Compound & Symmetry & Method & Bulk modulus B$_{0}$ [GPa] \\
\hline
In2GaNAs2 & Imm2 & DFT-PBE & 65 \\
Nb$_{2}$Ta$_{3}$C$_{5}$ & C2/m, monoclinic & PET-OMat-S (machine-learned potential) & 304 \\
Cu$_{3}$AgPt$_{2}$ & Pm, monoclinic & MACE-MPA-0 (machine-learned potential) & 165 \\
TcOsO$_{6}$ & P4/mmm, tetragonal & PET-OMat-S (machine-learned potential) & 217 \\
Hf$_{2}$PbBaO$_{6}$ & P4/mmm, tetragonal & MACE-MPA-0 (machine-learned potential) & 168 \\
TiWCGe & R3m, rhombohedral & PET-MAD-S 1.6 (machine-learned potential) & 146 \\
B2 PtAl & Pm-3m & DFT (LDA) & 215 \\
Al$_{2}$PAs & R3m, rhombohedral & SevenNet-l3i5 (machine-learned potential) & 77 \\